First-principles data

* D019 YAl3 in P63/mmc, #194, -1.2% isotropic strain within the (0001) plane: GGA-PBEsol average DOS within approximately ±0.2 eV of the Fermi level 0.389 states/eV per atom, average in-plane stress (tensile positive) -1.922 GPa
* BaNi2AsSb in I4mm, #107: GGA-PBE average DOS within approximately ±0.2 eV of the Fermi level 0.699 states/eV per atom
* MnP-type VAs: LDA average DOS within approximately ±0.2 eV of the Fermi level 0.572 states/eV per atom
* LaYV2O6 in P-3m1, #164, ISPIN = 1: GGA-PBEsol average DOS within approximately ±0.2 eV of the Fermi level 1.183 states/eV per atom, energy difference E − E_FM (reference initialized as FM) 322.4 meV per V atom
* PtSeTe in P3m1, #156: GGA-PBEsol average DOS within approximately ±0.2 eV of the Fermi level 0.335 states/eV per atom
* Zr2Sn2Te3Se5, two-dimensional crystal: PW91 average DOS within approximately ±0.2 eV of the Fermi level 0.203 states/eV per atom
* FeCoPdNi in Pmmm, #47: GGA-PBE average DOS within approximately ±0.2 eV of the Fermi level 0.723 states/eV per atom, ⟨v_F⟩ 3.449 10⁵ m/s, spin polarization P close to the Fermi level -59.34 %, maximum site-projected spin moment 2.917 μ_B
* CdI2-type PtSe2, shear strain of +2.25% between the [1-100] and [0001] directions: LDA average DOS within approximately ±0.2 eV of the Fermi level 0.262 states/eV per atom
* Hf2ZrS6 in Immm, #71: r²SCAN average DOS within approximately ±0.2 eV of the Fermi level 0.091 states/eV per atom
* TiMoN2 in P63/mmc, -3% biaxial strain in the (0001) plane, other dimensions held: GGA-PBE average DOS within approximately ±0.2 eV of the Fermi level 0.574 states/eV per atom, total energy per atom referenced to zero strain 42.87 meV atom⁻¹, average in-plane stress (tensile positive) -24.81 GPa
* SiNi3 in Pm-3m: WC (remark: doubtful) average DOS within approximately ±0.2 eV of the Fermi level 0.453 states/eV per atom
* TaSi in Cmmm, #65: SCAN average DOS within approximately ±0.2 eV of the Fermi level 0.398 states/eV per atom, ⟨v_F⟩ 8.629 10⁵ m/s